Simulation summary

At the r2SCAN+SOC level, a Ti2Se3(10-11) slab (R-3c) (thickness t = 7.8 Å) (remark: doubtful: it includes the strain energy of another functional's geometry) shows a surface energy per unit area of 0.93 J/m^2.

At the DFT-PBEsol level, a cubic MgO2(110) slab (thickness t = 3.4 Å) shows a surface energy per unit area of 1.44 J/m^2.

According to DFT-PBEsol, a VRb2Cl3F(100) slab (Immm) (thickness t = 6.3 Å) (remark: not the ground state) has a surface energy per unit area of 0.32 J/m^2.

At the OFR2 level, a neutral Rh-on-Si antisite in Ti2Rh5Si (Pbam) (32-atom cell) shows an average DOS within approximately ±0.4 eV of the Fermi level of 0.553 states/eV per atom.